Simulation summary

[r²SCAN] glassy InGaZnO₄, O atom (bonded to 1 In, 1 Ga and 1 Zn; 2.74 Å from the defect) at interstitial H (charge -1; as H on metal; nearest metals Zn at 1.6 Å, Zn at 1.7 Å, Zn at 3.0 Å, Ga at 3.1 Å and Zn at 3.2 Å) (remark: not checked against measurements; a learned potential made the glass; usually not the lowest form at this charge; without the cell's charged background, about 0.2 eV higher per unit of positive charge; with the core hole its sign may differ): initial-state O 1s binding-energy shift (relative to its element's mean in the defect-free film) = -0.55 eV, initial-state O 1s binding-energy shift (relative to the same atom without the defect) = -0.36 eV